Crystal & Symmetry & Theory & Remark & Result \\
\hline
cubic aluminum phosphide (110)/B1 lithium hydride (100) interface, lattice match 2 & - & r2SCAN+rVV10 & - & ideal work of separation 0.638 J/m²; shortest interfacial contact distance 1.67 Å; interfacial dipole shift 1.77 eV \\
lithium chloride (110) (rock salt type)–molybdenum(110) interface & - & r2SCAN+rVV10 & - & interfacial separation 2.39 Å \\
tantalum disilicide/germanium(001) interface & - & r2SCAN with HSE06 band edges & - & barrier height Φ$_{Bn}$ 0.541 eV; barrier height Φ$_{Bp}$ 0.112 eV \\
Sc4Pb2O & I4/mmm & DFT-r2SCAN & - & first-step aluminum uptake by weight of starting material 5.9 % \\
Fm-3m Ni(110) on Pm-3m FeNi3(110), fit 3 & - & r2SCAN+rVV10 & - & ideal work of separation 5.88 J/m²; shortest interfacial contact distance 2.43 Å; work function of the film minus that of the substrate 0.217 eV \\
P-3m1 TiSe2(0001) on P-62m NaO(0001) & - & r2SCAN+rVV10 with HSE06 band edges & this method failed a lab check: a barrier's change between two metals on one substrate & barrier height Φ$_{Bn}$ 3.13 eV; barrier height Φ$_{Bp}$ 0.844 eV \\
cubic titanium cobalt antimonide (110)/tetragonal copper gallium sulfide (110) junction & - & r2SCAN+rVV10 with HSE06 band edges & - & valence-band offset (film minus the substrate) 0.172 eV; conduction-band offset (film minus the substrate) -0.612 eV \\
B1 neodymium monosulfide (100)/hexagonal Ta$_2$AlC(0001) interface & - & r2SCAN+rVV10 & - & ideal work of separation 2.07 J/m²; shortest interfacial contact distance 2.61 Å; work function of the film minus that of the substrate -2.83 eV \\